clean (110) surface of tungsten, reaction HfCp(NMe2)3 → Hf(C5H5)(NMe2)2* + NMe2* (HfCp(NMe2)3 = (cyclopentadienyl)tris(dimethylamido)hafnium) at a full inhibitor layer of 2,2,6,6-tetramethyl-3,5-heptanedione (enol) (bound by Hthd → C11H19O2* + ½ H2; 1.3 per nm²), supercell area 1.48 nm², p_gas = 10 Pa by transition-state theory on rev-vdW-DF2//r2SCAN+rVV10 (remark: not checked against measurements; from a constrained structure, not a true saddle; the final products' energy is unknown; the inhibitors move aside, over an unknown barrier; with estimated vibrations) -> log10(net TOF / s⁻¹) at 150 °C, without competing reactions -39.8, log10(net TOF / s⁻¹) at 250 °C, without competing reactions -33.5, log10(net TOF / s⁻¹) at 350 °C, without competing reactions -29.3
OH-terminated a-SiO2 (4.1 groups/nm²) following O–H* + Ru(tmm)(CO)3(g) → O–Ru(CO)3(tmm·H)*, reaction Ru(CO)3(tmm·H)* + H2 → Ru(CO)2(tmm·H)(H2)* + CO, supercell area 1.45 nm², p_gas = 10 Pa by transition-state theory on optB88-vdW//r2SCAN+rVV10 (remark: not checked against measurements; a lower path may exist; one patch of a glass that a learned potential made; the ligand could probably leave far faster unaided; the slab has a lower form; with estimated vibrations) -> log10(net TOF / s⁻¹) at 150 °C, without competing reactions -14.2, log10(net TOF / s⁻¹) at 250 °C, without competing reactions -10.8, log10(net TOF / s⁻¹) at 350 °C, without competing reactions -8.5, log10(net TOF / s⁻¹) at 450 °C, without competing reactions -6.8